When Ir1 Li4 O4 (I4/m, No. 87) is calculated with DFT-r2SCAN, the calculated density is 5.03 g/cc, the E_compound − E_competing phases is 23 meV per atom and the crystal binding energy relative to isolated atoms is 4.44 eV per atom. When osmium(IV) sulfide (Pnnm, No. 58) is calculated with DFT-PBE, the K0 is 167 GPa. When monoclinic hafnium(IV) oxide (P21/c, No. 14) is calculated with DFT-PBE, the enthalpy of formation is -3.46 eV per atom. When it is measured, the formation enthalpy is -1140 kJ/mol (monoclinic, 298 K). When Mn1 O4 Ru1 (P21/c, No. 14) is calculated with r2SCAN+U, the maximum altermagnetic splitting ΔE_max is 0.46 eV, the average altermagnetic spin splitting is 0.087 eV and the altermagnetic (AM) stabilisation energy ΔE = min(E_non-AM) − min(EAM) is 7.6 meV per magnetic atom. When Cd2 Os1 Y6 (Immm, No. 71) is calculated with DFT-r2SCAN, the enthalpy of formation is -0.24 eV per atom. When B1 Pd7 Pr1 (P4/nmm, No. 129) is calculated with r2SCAN+rVV10, the enthalpy of formation is -0.47 eV per atom. When sodium cyanate (P21/c, No. 14) is calculated with DFT-PBE, the K0 is 25 GPa. We ran AFQMC on cohesion (against r2SCAN) on B2 Li1 N1 O2 (I-4m2, No. 119) and found that its AFQMC correction to the cohesive energy is -0.03 eV per atom. When KBrO3 (R3m) is calculated with DFT-PBE, the calculated density is 2.96 g/cc, the E_compound − E_competing phases is 87 meV per atom and the crystal binding energy relative to isolated atoms is 2.95 eV per atom. Measurements on it find a density of 3.27 g/cm³ (hexagonal, 298 K). We ran DFT-HSE06 on NaLi2P (Fm-3m) and found that its calculated min. direct gap is 3.20 eV. We ran TASK on ordered Cs0.5Li0.5F (C2/c, No. 15) and found that its calculated TASK band gap indirectness (E_dir − Eg) is 0.03 eV. We ran DFT-r2SCAN on Sr3CuFe2O8 (P4/mmm) and found that its maximum atomic magnetic moment μ_max is 3.22 Bohr magnetons, its saturation magnetic polarisation Js is 0.00 T, its abs((N_↑ − N_↓)/(N_↑ + N_↓)) at EF is 0.0 % and its ferromagnetic stabilization energy relative to the lowest competing magnetic order is -8 meV per magnetic atom.